With vdW-DF-cx, we obtain for a (001) slab of K$_{2}$TeBr$_{4}$I$_{2}$ [C2/m] (12.9 Å film) a CBM depth below vacuum of 3.89 eV.

Calculations on the (100) surface of K3OBr [P4/mbm] (18.2 Å film) with DFT (LDA) yield a CBM depth below vacuum of 1.30 eV.

Calculations on a (001) slab of YFeO$_{3}$ orthoferrite (7.7 Å film) with hybrid DFT (HSE06) (remark: doubtful: the run may have ended in a false, metastable or unconverged electronic or spin state) yield a CBM depth below vacuum of 3.09 eV.

With HSE06+D3, we obtain for a sheet of WSTe [R3m] (2 layers) (remark: doubtful) a CBM depth below vacuum of 2.87 eV.

Calculations on the (010) surface of BaAgBiSe3 [P21/m] (4.3 Å film) with hybrid DFT (HSE06) yield a CBM depth below vacuum of 2.75 eV.

Calculations on a two-dimensional (2D) nanosheet of TaTe$_{4}$I [P$\bar{1}$] (2 layers) with HSE06+D3 yield a CBM depth below vacuum of 4.56 eV.

With hybrid DFT (HSE06), we obtain for the (11-20) surface of MgCdZn3Te5 [R3m] (4.4 Å film) a CBM depth below vacuum of 2.84 eV.

With DFT (r2SCAN), we obtain for a (010) slab of wurtzite-stannite Cu$_{2}$CdGeSe$_{4}$ (13.7 Å film) a CBM depth below vacuum of 4.86 eV.

Calculations on the (100) surface of Na2MgSnSe4 [I-4] (17.2 Å film) with DFT (PBEsol) yield a CBM depth below vacuum of 4.20 eV.

Calculations on a (100) slab of Mg$_{2}$CdZnO$_{4}$ [I$\bar{4}$2m] (9.4 Å film) with r²SCAN+D3(BJ)-ATM yield a CBM depth below vacuum of 5.97 eV.

With hybrid DFT (HSE06), we obtain for a (11$\bar{2}$0) slab of ordered InP$_{0.75}$As$_{0.25}$ [R3m] (10.5 Å film) a CBM depth below vacuum of 3.85 eV.

With DFT (PBEsol), we obtain for a (010) slab of BeZnS$_{2}$ [Pmc2$_{1}$] (12.5 Å film) a CBM depth below vacuum of 2.98 eV.